Calculated properties

formula  symmetry  system  theory  remark  result
free pair of neutral ruthenium and silver atoms  -  lowest-energy electronic state found  scalar-relativistic r2SCAN  -  gap from the lowest to the next electron configuration found with the atoms 0.9 Å apart 0.81 eV; gap from the lowest to the next electron configuration found with the atoms 1.2 Å apart 0.92 eV; gap from the lowest to the next electron configuration found with the atoms 1.3 Å apart 0.69 eV; gap from the lowest to the next electron configuration found with the atoms 1.4 Å apart 0.38 eV; gap from the lowest to the next electron configuration found with the atoms 1.5 Å apart 0.13 eV; gap from the lowest to the next electron configuration found with the atoms 1.6 Å apart 0.03 eV
Si(001)-(2×1)-Cl surface with the in-plane lattice strained +1.5% from its unstrained value  -  reaction H(g) + Cl* → HCl(g) (abstraction by a radical) at a surface Si atom, 2.44 nm² supercell  transition-state theory on r2SCAN+rVV10  this method missed its lab check on barriers  base-10 logarithm of the per-site rate (s⁻¹, per free site) of barrier crossing from the gas at 1 Torr and 400 °C 4.6; base-10 logarithm of the per-site rate (s⁻¹, per free site) of barrier crossing from the gas at 1 Torr and 600 °C 4.9; base-10 logarithm of the per-site rate (s⁻¹, per free site) of barrier crossing from the gas at 1 Torr and 800 °C 5.2; base-10 logarithm of the per-site rate (s⁻¹, per free site) of barrier crossing from the gas at 1 Torr and 1000 °C 5.4
an extra Al atom in amorphous La2O3  -  charge +3, mean over cells  DFT-r2SCAN  a learned potential made the glass  atoms-in-molecules charge of Al at the migration TS 2.51 e; transition-state total magnetic moment for migration 0 Bohr magnetons; nearest-neighbor distance of Al at the transition state of migration 1.71 Å; distortion energy of the amorphous matrix at the saddle point for migration 6.78 eV
α-cristobalite SiO2(101) with 4.9 single silanols per nm²  -  reaction O-Mo(NtBu)2(NMe2)* + O → O-Mo(NtBu)2(NMeCH2)* + OH (hydrogen abstraction by a radical; following O-H* + Mo(NtBu)2(NMe2)2 → O-Mo(NtBu)2(NMe2)* + HNMe2; the grafted Mo is bonded to one O of the surface), 1.63 nm² cell  RPBE//r2SCAN+rVV10  not checked against measurements  reaction energy with both reactants and products at infinite separation -0.57 eV; reaction energy for the lowest-energy site found, between separated reactants and separated products -0.81 eV
the gas-phase dissociation LuF2⁺ → LuF⁺ + F  -  -  ωB97M-V//ωB97X-D3(BJ)  not checked against measurements  D(0 K) 5.98 eV
NiSi$_2$  Fm$\bar{3}$m, No. 225  Sb$_{\mathrm{Si}}$ center  DFT-PBEsol  not checked against measurements  relaxation volume ΔV$_{rel}$ 13.4 Å³; slope of the defect formation energy versus biaxial strain in the (001) plane (tensile positive) -77 meV/%; strain derivative of the defect formation energy under uniaxial tension along [100] -22 meV/%
Si(001)–Al$_2$O$_3$ interface  -  O atom (bonded to 3 Al at 1.75 to 2.10 Å; 6.9 Å into the amorphous Al2O3 from the interface) in a stack  r2SCAN ΔSCF on HSE06 geometries  atoms' shifts narrowly missed their lab check; one small model of the interface  O 1s binding energy shift relative to the average inside the amorphous Al$_2$O$_3$ -0.61 eV
bare (001)-oriented monoclinic WO$_3$ surface  -  ordered monolayer of the thiol C8H18S (R-SH → RS* + H*, R = octyl, H* on a surface anion), 1.84 molecules per square nanometre, with 1 in the computational cell  r2SCAN+rVV10 on rev-vdW-DF2 geometries  this kind of calculation missed its lab check; such changes were mostly too negative; protons moved, so the layer isn't quite the equation's product  surface-dipole contribution to the work function change on coating (vacuum-level step, no band bending) -1.22 eV
aqueous conversion of [Ni(NO2)(H2O)4]⁺ (distorted octahedral, triplet, ligand bound by 2 O) to [Ni(NO2)(H2O)5]⁺ (octahedral, triplet, ligand bound by 1 N)  -  balanced by liquid water; ligand, in any protonation state: nitrite  PBE0-D3(BJ)/SMD//B3LYP-D4 with no outer waters  not checked against measurements  ΔG°(25 °C) -3.8 kJ mol⁻¹
gas-phase dissociative ionization e⁻ + SnMe2(tBu) → SnMe(tBu)⁺ + CH3 + 2 e⁻  -  -  r2SCAN-D4//ωB97X-D3(BJ)  not checked against measurements  thermodynamic threshold energy at 0 K 8.62 eV
GaN  -  (H$_{\mathrm{i}}$–As$_{\mathrm{N}}$) defect complex, spin state with total moment 1 μB for defect charge 0 and 0 μB for defect charge -1, metastable form of the defect at charge 0  DFT-HSE06  one charge is never the lowest (negative U); such energies were too low in their lab check  vertical emission energy for radiative electron capture at charge state 0 0.63 eV; vertical photoionization energy for electron emission from charge state -1 2.04 eV; vertical PL energy, valence band hole captured by the defect at q = -1 1.17 eV; vertical absorption energy for exciting a valence band electron to the defect at charge 0 2.58 eV
polar orthorhombic (Pca21) ZrO2 with Al on 3.12% of the cation sites and Ta on 3.12% of the cation sites  -  stress-free, one quasi-random Zr30AlTaO64 cell, uniform polarization reversal with the polar and spacer layers swapping roles  DFT-PBEsol  not checked against measurements; another path to the same state is lower  polarisation switching barrier 81.4 meV per formula unit